bulk cubic (Fm-3m) HfO2 by LDA on r2SCAN+rVV10 geometries (remark: not checked against measurements) → energy relative to the bulk monoclinic (P21/c) phase 166.0 meV per cation
bulk polar orthorhombic (Pca21) ZrO2 by LDA on r2SCAN+rVV10 geometries (remark: not checked against measurements) → energy relative to the bulk monoclinic (P21/c) phase 40.1 meV per cation